| Formula | Case | Functional | Remark | Quadrupole coupling C_Q of ⁶⁷Zn [MHz] | Field-gradient asymmetry η |
|---|---|---|---|---|---|
| amorphous InGaZnO4 | Zn atom (neighbours O at 1.90, 1.91 and 1.98 Å; H at 1.70 Å; nearest metal Ga at 2.94 Å; 1.7 Å from the defect) at an O vacancy holding one H (charge -1; as H on metal; the missing O was bonded to 1 In, 1 Ga and 1 Zn; nearest metals Zn at 2.0 Å, In at 2.1 Å, Ga at 2.2 Å, Ga at 2.6 Å and Ga at 2.9 Å) | r2SCAN | such values missed their lab check; a learned potential made the glass; it may ionize in a larger cell; metals trap two of the electrons, and in HSE06 such forms are almost never as stable as charge +1; the sign means little, as η is near 1 | 15.7 | 0.93 |